1. WS3 [#129]: PBEsol lowest zone-centre optic mode frequency (negative when imaginary) -89.91 1/cm
2. Sb2Te3 [R-3m]: vdW-DF-cx lowest zone-centre optic mode frequency (negative when imaginary) 48.85 1/cm
3. InBNP [#156], at 8 GPa: PBE+D3 lowest zone-centre optic mode frequency (negative when imaginary) 126.3 1/cm
4. ZrO2 [#137], +0.5% uniaxial strain along [110]: rigid-ion Morse (force field) (remark: doubtful) lowest zone-centre optic mode frequency (negative when imaginary) 207.8 1/cm